First-principles data

When CSi7 in Pm is calculated with PBE, the energy of formation is 0.15 eV/atom.

When GaInSb2 in P3m1, No. 156 (under biaxial strain of -3% in the (0001) plane) is calculated with PW91, the energy relative to the unstrained cell is 19.43 meV/atom and the mean in-plane stress, positive in tension is -3.102 GPa.

We ran PBEsol on BrTl in F-43m, No. 216 and found that its hole mass (harmonic mean over directions) is 1.293 m_e. When BrTl (cubic, Pm-3m) is measured, the hole mass is 0.7 m_e (polaron).

We ran MACE-MPA-0+D3(BJ) (machine-learned potential) on Al5As4Sb in R3m and found that its lowest optical phonon at the zone centre (negative if imaginary) is 44.70 cm⁻¹.

We ran PBEsol on Cr2Mn4VW in R-3m, No. 166 and found that its lattice constant a is 4.021 Å, its lattice constant c is 19.76 Å, its density is 10.05 g/cm³, its mean distance to the nearest neighbour is 2.408 Å, its shortest distance from V to its first shell of neighbours is 2.395 Å and its longest distance from V to its first shell of neighbours is 2.446 Å.

When N2SbTh2 in I4/mmm, No. 139 (under biaxial strain of -3% in the (001) plane) is calculated with PBEsol, the lowest optical phonon at the zone centre (negative if imaginary) is 75.86 cm⁻¹.

We ran SevenNet-0+D3(BJ) (machine-learned potential) on LiKTa2O6 in R3 and found that its lowest optical phonon at the zone centre (negative if imaginary) is 69.46 cm⁻¹.

When hexagonal Cl3La in P63/m, No. 176 ((0001) biaxial strain, ε_∥ = -2.4%, ε_⊥ = 0) is calculated with LDA, the energy relative to the unstrained cell is 7.602 meV/atom and the mean in-plane stress, positive in tension is -2.116 GPa.

We ran PBEsol on Ag2PtSn in F-43m, No. 216 and found that its computed band gap is 0.00 eV.

When CuZr in Cm (+1% biaxial strain in the (100) plane) is calculated with EAM (force field) (remark: doubtful: it relaxed to a cell whose proportions differ from the given one's by over 8%), the volume is 18.4 Å³/atom.

We ran PET-MAD-S 1.6 (machine-learned potential) on In4STe3 in Cmmm, No. 65 (under biaxial strain of +0.8% in the (001) plane) and found that its energy relative to the unstrained cell is 0.601 meV/atom and its mean in-plane stress, positive in tension is 0.384 GPa.

When HfSi4TiV2 in Pm, No. 6 (sheared by +4.5% between the [100] and [010] axes) is calculated with PW91, the density of states within about 0.2 eV of the Fermi level is 0.648 states/eV per atom.

When KNiInF6 in Imma is calculated with PBE+U, the energy of formation is -2.73 eV/atom.

We ran rev-vdW-DF2 on Mo3Se8W in Pmm2, No. 25 (uniaxial [100] strain of +0.75%) and found that its longest distance from Mo to its first shell of neighbours is 2.545 Å and its mean transverse strain is -0.150 %.

We ran MACE-MPA-0 (machine-learned potential) on HfTa2C2Si in P-3m1 and found that its shear modulus (Hill average) is 73.52 GPa, its Young's modulus (Hill average) is 196.2 GPa, its elastic constant C11 is 353.9 GPa, its elastic constant C12 is 138.7 GPa, its elastic constant C13 is 142.2 GPa and its elastic constant C33 is 250.9 GPa.

When Mg3N8W2Zn3 in Pm, No. 6 is calculated with PBEsol, the shortest distance from Mg to its first shell of neighbours is 2.054 Å and the longest distance from Mg to its first shell of neighbours is 2.113 Å.